Computed values

Calculations on BiAsSe3 (P21/m) with r²SCAN with spin–orbit coupling (remark: The undoped crystal's own electrons and holes change the coefficient by 10 μV/K or more up to 10¹⁸ per cm³ at 300 K, up to 10¹⁹ at 600 K and up to 10²⁰ at 900 K, and the second set's often at heavier doping and lower temperature too. Those values hang on the gap, and on giving electrons and holes the same relaxation time. r2SCAN usually makes a gap too narrow. HSE06 gives these bands a gap of 0.30 eV) yield a thermopower S (undoped, best-conducting direction, 600 K) of 18 uV/K and a thermopower S (undoped, best-conducting direction, 900 K) of 39 uV/K. Calculations on Ba₅Bi₂OTe (P4/mmm) with HSE06 with spin–orbit coupling yield a Seebeck coefficient at zero doping and T = 300 K of 168 uV/K, a Seebeck coefficient at zero doping and T = 600 K of 99 uV/K and a Seebeck coefficient at zero doping and T = 900 K of 66 uV/K. Calculations on Ba₅SrTe₆ (C2/m) with HSE06 with spin–orbit coupling yield a Seebeck coefficient at zero doping and T = 900 K of -311 uV/K.